First-principles data

LDA gives Mn2IrRh2PtAl2 (P-4m2) an average DOS within approximately ±0.4 eV of the Fermi level of 0.445 states/eV per atom, a near-EF spin polarization of 35.39 % and a maximum spin magnetic moment on a single atom of 3.449 μB.

HSE06+D3(BJ) gives a neutral S antisite on the W site (site 1 of 2) in TaW2MoS8 (P1) (24-atom supercell, referenced to the pure elements) (remark: doubtful: it includes the strain energy of another functional's geometry) a formation enthalpy of 4.78 eV.

PBEsol gives Hf substituting for Zr in ZrCuGe (Pnma) (1 in 8) a substitutional energy of 0.30 eV.

r²SCAN predicts that Au7Ag5(010) (C2/m) (4.3 Å thick film) has a mean distance to the closest neighbouring atom of 2.831 angstrom, a distance between the top and bottom atomic planes of the slab of 2.862 angstrom and a closest atom–atom distance of 2.814 angstrom.